DFT results

(101) surface of α-cristobalite SiO2 with a single-silanol density of 4.9 nm⁻², etch step (*NH)Si(CH3)3 + HF(g) → *NH2 + SiF(CH3)3(g) (HF breaking the last Si-N back bond), 1.63 nm² cell; HSE06-D3(BJ)//r2SCAN+rVV10 with a ωB97M-V cluster correction (remark: r2SCAN+rVV10 missed its lab check on barriers; a higher saddle may lie on the way; the saddle covers only a later part of the step; the saddle covers only part of the step); reverse barrier (from the adsorbed products): 0.94 eV